r²SCAN gives O at the asymmetric 33.6° grain boundary (-2 -13 5)/(-3 -3 2) (Σ33) in bcc Mo (lowest arrangement found, 5.73 solute atoms per nm²) (remark: not checked against measurements; a lower structure may exist) a segregation energy from its most stable site in bulk Mo, mean per solute atom (negative if bound) of -2.78 eV.